WNi5PtCu5 [No. 8], at a pressure of 10 GPa / PBEsol / mean density of states in a window of roughly ±0.4 eV centred on EF 0.585 states/eV per atom
NbPt4S6Se4 [No. 156], +0.8% [11-20] uniaxial strain / rev-vdW-DF2 / mean density of states in a window of roughly ±0.4 eV centred on EF 0.275 states/eV per atom / strain energy 0.505 meV atom⁻¹ / uniaxial stress (+ tensile, − compressive) 1.009 GPa
Mn2Cu9Sb [No. 123], at a pressure of 4.5 GPa / r2SCAN / mean density of states in a window of roughly ±0.4 eV centred on EF 0.342 states/eV per atom / spin polarization ratio near the Fermi energy -27.79 % / maximum atom-resolved spin moment 3.935 μB
Cu2Cr3TaS8 [No. 166], two-up, one-down spin sequence / r2SCAN / mean density of states in a window of roughly ±0.4 eV centred on EF 0.098 states/eV per atom / spin polarization ratio near the Fermi energy 4.40 % / maximum atom-resolved spin moment 2.697 μB / energy relative to the ferromagnetically initialized state 18.70 meV per Cr atom
TaSn3S8 [No. 164] / r2SCAN+rVV10 / mean density of states in a window of roughly ±0.4 eV centred on EF 0.172 states/eV per atom
SrMnSn3 [Pm-3m] / r2SCAN (remark: not the ground state) / mean density of states in a window of roughly ±0.4 eV centred on EF 0.739 states/eV per atom / maximum atom-resolved spin moment 3.283 μB
NiGaSe2 [No. 31] / BLYP / mean density of states in a window of roughly ±0.4 eV centred on EF 0.650 states/eV per atom
Nb4GaTe8 [No. 216] / vdW-DF-cx / mean density of states in a window of roughly ±0.4 eV centred on EF 0.631 states/eV per atom
Ir2CoPdSi2 [No. 156], under biaxial strain of -2% in the (0001) plane / HSE06 / mean density of states in a window of roughly ±0.4 eV centred on EF 0.279 states/eV per atom / spin polarization ratio near the Fermi energy -10.59 % / maximum atom-resolved spin moment 2.225 μB
URh2Pb2 [I4/mmm] / HSE06 / mean density of states in a window of roughly ±0.4 eV centred on EF 0.373 states/eV per atom / maximum atom-resolved spin moment 2.972 μB
Pd2AuTe6 [No. 162], ordered, space group P-31m, 33% unlike pairs / PBEsol / mean density of states in a window of roughly ±0.4 eV centred on EF 0.510 states/eV per atom / energy per atom referenced to the P-31m-ordered phase with 67% unlike pairs 5.441 meV atom⁻¹
Nb3Pd4Si4 [No. 71] / rVV10 / mean density of states in a window of roughly ±0.4 eV centred on EF 0.591 states/eV per atom